Calculated properties

When HfN3Zr2 (No. 164) is calculated with PET-OMAD-S (machine-learned potential) (remark: without LO-TO splitting), the highest zone-center phonon is 551 cm⁻¹. When a neutral tin vacancy (VSn) (site 2 of 2) in AuPdSn8 (No. 5) (simulation box of 30 atoms) is calculated with PBE, the mean outward shift of the defect site's first shell of neighbours is 0.023 Å and the largest shift of a host atom is 0.198 Å.